free-standing (01-11) film of 6 cation layers cut from hexagonal (P-3m1) La2O3, indexed with a = 3.9 Å, b = 3.9 Å, c = 6.1 Å, no adsorbates
functional: HSE06 on r2SCAN+rVV10 geometries
remark: not checked against measurements
γ$_{surf}$ (mean of both faces): 0.68 J/m^2
energy relative to the bulk hexagonal (P-3m1) phase: 192.2 meV per cation
abs(E$_{vac}$(top face) − E$_{vac}$(bottom face)): 0.00 eV

Rh2Si (Pnma), (012) surface, outer planes as cut: Rh/Rh/Si/Si at depths of 0.0/0.1/0.3/0.5 Å, axes: 5.5 × 3.9 × 7.4 Å
functional: optB88-vdW//rev-vdW-DF2
remark: not checked against measurements
γ$_{surf}$: 2.20 J/m^2

a free-standing (111) film of 4 cation layers cut from cubic P-43m ZrO2, bare, held to its symmetry
functional: r2SCAN on r2SCAN+rVV10 geometries
remark: not checked against measurements; keeps its phase only while its symmetry is held
γ$_{surf}$ (mean of both faces): 1.16 J/m^2
relative energy with the bulk monoclinic (P21/c) phase set to zero: 521.4 meV per cation
abs(E$_{vac}$(top face) − E$_{vac}$(bottom face)): 0.06 eV

free-standing HfO$_{2}$ slab (parent phase: polar orthorhombic Pca21, orientation: (010), cation layers: 7), bare slab, polar direction along c
functional: one-shot HSE06 on r2SCAN+rVV10 orbitals and geometries
remark: not checked against measurements
γ$_{surf}$ (mean of both faces): 1.97 J/m^2
relative energy with the bulk monoclinic (P21/c) phase set to zero: 534.9 meV per cation
E(parent bulk) − E(monoclinic P21/c bulk): 71.9 meV per cation

free-standing (100) film of 5 cation layers cut from body-centred tetragonal (P42/mnm) GaN, indexed with a = 5.5 Å, b = 5.5 Å, c = 3.2 Å, no adsorbates
functional: r2SCAN on r2SCAN+rVV10 geometries
remark: not checked against measurements
γ$_{surf}$ (mean of both faces): 1.29 J/m^2
total energy minus that of bulk wurtzite (B4, P63mc): 394.4 meV per cation
energy of the crystal that it was cut from relative to the bulk wurtzite (P63mc) phase: 112.8 meV per cation
abs(E$_{vac}$(top face) − E$_{vac}$(bottom face)): 0.00 eV

titanium (#194), (01$\bar{1}$6) slab, miscut from (0001), without reconstruction
functional: LDA on rescaled PBEsol geometries
remark: not checked against measurements
γ$_{surf}$: 2.33 J/m^2
observed: Ti (phase not stated): mean surface energy = 1.7 J/m² (high temperature, printed temperature unit doubtful)

isolated slab of 6 cation layers cleaved from bulk rutile TiO$_{2}$ (P42/mnm) along the (101) plane, 2×1 slab, coverage of 2 NH$_{3}$ per 50 Å² on each face
functional: LDA on r2SCAN+rVV10 geometries
remark: not checked against measurements
γ$_{surf}$ (mean of both faces, relative to the crystal and free NH3 at 0 K): 0.30 J/m^2
ΔE per adsorbed NH$_{3}$ with respect to the clean film (negative when adsorption is favored): -1.656 eV

free-standing Hf$_{0.5}$Zr$_{0.5}$O$_{2}$ slab (parent phase: polar orthorhombic Pca21, orientation: (001), cation layers: 6), polarization along the c axis, alternating Hf/Zr layers, per 26 Å² surface cell: 4 adsorbed H$_{2}$O per side, 1 H⁺ moved from the positive to the negative side
functional: LDA on r2SCAN+rVV10 geometries
remark: not checked against measurements
γ$_{surf}$ (mean of both faces, relative to the crystal and free H2O at 0 K): -1.78 J/m^2
energy with respect to the bulk monoclinic (P21/c) phase and isolated H$_{2}$O at 0 K: -444.9 meV per cation
E(parent bulk) − E(monoclinic P21/c bulk): 43.9 meV per cation

titanium disilicide (#70), (111) slab, outer planes as cut: Si/Si/Ti/Ti at depths of 0.0/0.9/1.3/2.2 Å, axes: 4.8 × 8.3 × 8.5 Å
functional: rev-vdW-DF2
remark: not checked against measurements
γ$_{surf}$: 1.79 J/m^2

molybdenum (#229), (210) slab, miscut from (110), without reconstruction
functional: r2SCAN+rVV10 on rescaled PBEsol geometries
remark: not checked against measurements
γ$_{surf}$: 3.71 J/m^2
observed: Mo (bcc, Im-3m): mean surface energy = 2.2 J/m²

HfSi (Pnma), (201) surface, outer planes as cut: Hf/HfSi/Si/Si at depths of 0.0/0.6/1.2/1.5 Å, axes: 6.9 × 3.8 × 5.2 Å
functional: optB88-vdW//rev-vdW-DF2
remark: not checked against measurements
γ$_{surf}$: 2.37 J/m^2

niobium trialuminide (#139), (211) slab, outer planes as cut: Nb/Al/Al/Al at depths of 0.0/0.4/0.8/1.3 Å, axes: 3.8 × 3.8 × 8.6 Å
functional: optB88-vdW//rev-vdW-DF2
remark: not checked against measurements
γ$_{surf}$ (at mid-range chemical potentials): 2.52 J/m^2

niobium (#229), (6 5 $\bar{1}$) face, miscut from (110), without reconstruction
functional: LDA on rescaled PBEsol geometries
remark: not checked against measurements
γ$_{surf}$: 2.52 J/m^2

dinickel silicide (#62), (110) slab, outer planes as cut: Ni/Ni/Ni/Si at depths of 0.0/0.2/0.6/0.8 Å, axes: 5.0 × 3.7 × 7.0 Å
functional: optB88-vdW//rev-vdW-DF2
remark: not checked against measurements
γ$_{surf}$ (at mid-range chemical potentials): 2.22 J/m^2

platinum silicide (#62), (201) slab, outer planes as cut: Si/Pt/Pt/Si at depths of 0.0/0.1/1.1/1.2 Å, axes: 5.7 × 3.6 × 6.0 Å
functional: r2SCAN+rVV10//rev-vdW-DF2
remark: not checked against measurements
γ$_{surf}$: 1.90 J/m^2

free-standing α-Ga$_{2}$O$_{3}$(0001) thin film (corundum, R$\bar{3}$c, 6 cation layers), 1 adsorbed HF per face per 22 Å² surface unit cell, indices based on a 5.0 × 5.0 × 13.4 Å unit cell
functional: r2SCAN+rVV10
remark: not checked against measurements
γ$_{surf}$ (mean of both faces, relative to the crystal and free HF at 0 K): 0.34 J/m^2
energy relative to the bulk β (C2/m) phase and free HF at 0 K: 74.0 meV per cation
energy of the crystal that it was cut from relative to the bulk β (C2/m) phase: -1.3 meV per cation
ΔE per adsorbed HF with respect to the clean film (negative when adsorption is favored): -1.570 eV

titanium trialuminide (#139), (213) slab, outer planes as cut: Al/Al/Ti/Al at depths of 0.0/0.4/0.7/1.1 Å, axes: 3.8 × 3.8 × 8.6 Å
functional: optB88-vdW//rev-vdW-DF2
remark: not checked against measurements
γ$_{surf}$ (at mid-range chemical potentials): 1.61 J/m^2

copper (#225), (132) slab, miscut from (111), without reconstruction
functional: LDA on rescaled PBEsol geometries
remark: not checked against measurements
γ$_{surf}$: 2.10 J/m^2
observed: Cu (Fm-3m): mean surface energy = 1.7 J/m² (approximate, solid-vapour)

zirconium trialuminide (#139), (101) slab, outer planes as cut: Al/Al/Zr/Al at depths of 0.0/0.5/1.0/1.5 Å, axes: 4.0 × 4.0 × 17.3 Å
functional: RPBE//rev-vdW-DF2
remark: not checked against measurements
γ$_{surf}$ (at mid-range chemical potentials): 1.50 J/m^2